DFT results

diamond cubic Si in Fd-3m, interstitial Hf, charge +1, spin 3/2, about Td symmetry, nucleus: Si with 4 Si at 2.32 to 2.35 Å, 4.84 Å from the atom with the most spin, mean of 4 alike by DD-PBE0 on HSE06 geometries (remark: the isotropic part lacks core polarization) => ²⁹Si Fermi contact term -7.91 MHz, axial component b of the ²⁹Si hyperfine tensor (A∥ = a + 2b) -0.33 MHz